DFT results

Formula  Symmetry  Method  Harmonic heat capacity per volume at 298 K by PBEsol [MJ/(m³·K)]
CdUO4  R-3m  derived from r2SCAN+U and from harmonic phonons (PBEsol)  2.69